Calculated properties

## CaMnPt6Al2 (I4/mmm, #139)
r2SCAN results
density: 13.21 g cm⁻³
energy above the convex hull of competing phases: 234 meV atom⁻¹
E_coh: 5.39 eV atom⁻¹
density of states at the Fermi energy: 0.29 per eV per atom

## Ac7ZnGa3ThN12 (P-1)
r²SCAN+rVV10 results
mean atomic volume: 17 Å³/atom

## NbNi2Te2 (Pnma, #62)
HSE06 results
computed E_g: 0.0 eV

## CsNO2 (P42/ncm, #138)
r2SCAN results
formation enthalpy: -1.0 eV atom⁻¹
measured: CsNO2 (Pm-3m): formation enthalpy = -85 kcal/mol (298 K)